DFT results

| formula | symmetry | theory | remark | enthalpy of mixing ΔH_mix from the Fm-3m end members LiF and AgF [meV atom⁻¹] |
|---|---|---|---|---|
| Li3AgF4 | No. 221 | PBEsol | doubtful: the cell and its end members may not have kept one structure | 203.9 |